Computed values

When TiSnS4 (space group I-4, no. 82) is calculated with DFT (PBEsol), the lattice constant a is 5.467 Å, the lattice constant c is 10.14 Å, the density is 3.230 g/cm³ and the mean distance to the nearest neighbour is 2.288 Å.